| Compound | System | Functional | Average interatomic distance in the bonds that stretch [Å] |
|---|---|---|---|
| hydroxyl-terminated monoclinic HfO₂(1̄11) with 2.3 terminal and 2.3 bridged OH per nm² | band of the O-H stretch of hydrogen-bonded OH bonded to two Hf (2 modes per cell) at the reacting site before the step O-H* + Si2Cl6 → O-Si(SiCl3)Cl2* + HCl (SiCl3 = trichlorosilyl), 1.3 nm² per periodic cell | rev-vdW-DF2 | 1.012 |